DFT results

We ran DFT-PBEsol on NaBaCoH6 (F-43m, #216) and found that its V/N is 12 Å³/atom.

When Ti6Ga2N (Fm-3m, #225) is calculated with DFT-r2SCAN, the V/N is 15 Å³/atom.